First-principles data

BeTe [F-43m], intrinsic stacking fault on (111) by LDA on r2SCAN geometries → change in electron potential energy across the fault in the direction of the cation face -0.052 eV